First-principles data

Formula, Space group, System, Functional, Volume [Å³ per atom]
Fe3GaSi2, P6/mmm, -1.6% biaxial strain in the (0001) plane, GGA-PBEsol, 12.7